crystal; symmetry; system; theory; remark; surface energy [J/m²]
NiIrSn2(0 1 0); No. 58; treated as non-magnetic; r2SCAN+rVV10; -; 1.55
CuAlMo2O8(1 -1 0); No. 2; -; DFT-r2SCAN; -; 0.30
γ-Mg2SiO4(2 1 1); -; -; r2SCAN+rVV10; -; 1.99
TiGe23N32(10-11); No. 166; -; DFT-r2SCAN; -; 1.86
WCoSi(0 1 0); No. 40; treated as non-magnetic; DFT-r2SCAN; -; 3.02
La5Th3Ge6(0 1 1); No. 1; -; DFT-r2SCAN; -; 1.07
Na14Cd3Sb4O20(1 -1 0); No. 2; -; DFT-r2SCAN; -; 0.90
Ba3GeI2(0 0 1); No. 12; -; DFT-r2SCAN; may be polar; 0.47